free-standing (001) slab of polar orthorhombic (Pca21) Hf0.5Zr0.5O2 with 3 cation layers, polar axis c, Hf and Zr in alternate planes, 1×2 cell, with 1 × (O²⁻ added on the positive face and O²⁻ taken off on the negative face) per 53 Å² cell, faces named by its polarization as cut by r²SCAN+rVV10 (remark: not checked against measurements; the film left that phase as it relaxed, and what it became depends on the search) => mean bond length in cation layer 1 (counted from the polarization's positive face) 2.042 Å, mean bond length in cation layer 2 (counted from the polarization's positive face) 2.107 Å, mean bond length in cation layer 3 (counted from the polarization's positive face) 2.052 Å
m-HfO2 (-101) slab in vacuum (P21/c, 8 cation layers), HCl coverage of 1 per 35 Å² on each side by r²SCAN+rVV10 (remark: not checked against measurements) => mean bond length in cation layer 1 (counted from the surface, mean of both faces) 2.129 Å, mean bond length in cation layer 2 (counted from the surface, mean of both faces) 2.125 Å, mean bond length in cation layer 3 (counted from the surface, mean of both faces) 2.126 Å, mean bond length in cation layer 4 (counted from the surface, mean of both faces) 2.125 Å
a free-standing (110) film of 8 cation layers cut from monoclinic (P21/c) ZrO2, 1×2 cell, bare by r²SCAN+rVV10 (remark: not checked against measurements) => mean bond length in cation layer 1 (counted from the surface, mean of both faces) 2.079 Å, mean bond length in cation layer 2 (counted from the surface, mean of both faces) 2.137 Å, mean bond length in cation layer 3 (counted from the surface, mean of both faces) 2.134 Å, mean bond length in cation layer 4 (counted from the surface, mean of both faces) 2.139 Å